Simulation summary

We ran PBE on the ordered Hf0.5Ti0.5N (010) surface (Pmmn, #59) (film 4.4 angstroms in thickness) and found that its density of states within about 0.2 eV of the Fermi level is 0.450 states/eV per atom.

We ran PBEsol on fluorite-type AuIn2 and found that its density of states within about 0.2 eV of the Fermi level is 0.349 states/eV per atom and its mean Fermi velocity is 11.32 10⁵ m/s.

We ran rVV10 on the rutile-type molybdenum(IV) oxide (001) surface (film 4.0 angstroms in thickness) and found that its density of states within about 0.2 eV of the Fermi level is 0.297 states/eV per atom.

When LiMnS2 (R-3m, #166) is calculated with PBE (remark: not the ground state), the density of states within about 0.2 eV of the Fermi level is 0.443 states/eV per atom, the mean Fermi velocity is 3.382 10⁵ m/s, the spin polarisation near the Fermi level is 82.36 % and the largest spin moment on one atom is 3.655 μB.